At the r²SCAN with HSE06 band edges level, La on Sr's site in SrCa2O3 [P-3m1] (in the growth that favours it most) shows a defect formation enthalpy with the Fermi energy at midgap of -1.34 eV.